tetragonal Ni8Sn (space group No. 139), -1.5% equibiaxial strain in (001) by DFT-r2SCAN → computed electronic band gap 0.00 eV
tetragonal CaCuGa2Ge (space group No. 107) by DFT-HSE06 → computed electronic band gap 0.00 eV